Computed values

Al3Ti (I4/mmm), I bound to the Ti vacancy by r2SCAN+rVV10 on rescaled r2SCAN geometries (remark: not checked against measurements; the lowest interstitial has a host atom off its site, which may take a high barrier to reach; a lower, broken-up form of the interstitial isn't counted) → log10 of the vacancy concentration per host atom required to trap 50% of the I at 100 °C -44.6, log10 of the vacancy concentration per host atom required to trap 50% of the I at 400 °C -25.2, log10 of the vacancy concentration per host atom required to trap 50% of the I at 800 °C -16.2
SiTi (Pnma), I bound to the Si vacancy by r2SCAN+rVV10 on rescaled r2SCAN geometries (remark: not checked against measurements; the lowest interstitial has a host atom off its site, which may take a high barrier to reach; in the undisturbed crystal it would dissolve less, bind to vacancies much more strongly and perhaps move faster; the small cell strains the interstitial, raising its energy) → log10 of the vacancy concentration per host atom required to trap 50% of the I at 100 °C -91.6, log10 of the vacancy concentration per host atom required to trap 50% of the I at 400 °C -50.7, log10 of the vacancy concentration per host atom required to trap 50% of the I at 800 °C -31.7
CoSi (P2_13), I bound to the Co vacancy by r2SCAN meta-GGA (remark: not checked against measurements; the small cell strains the interstitial, raising its energy) → log10 of the vacancy concentration per host atom required to trap 50% of the I at 100 °C -47.8, log10 of the vacancy concentration per host atom required to trap 50% of the I at 400 °C -26.4, log10 of the vacancy concentration per host atom required to trap 50% of the I at 800 °C -16.4